DFT results

Calculations on Sr3PtZn2 [Pnma] with DFT (r2SCAN) yield an enthalpy of formation of -0.5 eV atom⁻¹.

With DFT (r2SCAN), we obtain for ScCu2Ge2 [I4/mmm] an enthalpy of formation of -0.4 eV atom⁻¹.